## Ru(0001), with a full layer of H in fcc hollows, surface Ru atom (bonded to 2 H and 9 Ru; level with the adsorbate-free surface's top heavy atom; one of 3 alike) beside reacted Ta(NtBu)(NEt2)3 (turned into C16H40N4Ta (with H from the slab, with no bond to the surface)), coverage 0.63 per nm²
r²SCAN+rVV10 results
remark: other products may be lower
Ru-H bond length (min): 1.88 Å
largest bonded Ru–H distance: 1.90 Å
shortest Ru-Ru bond distance: 2.59 Å
longest Ru-Ru bond distance: 2.72 Å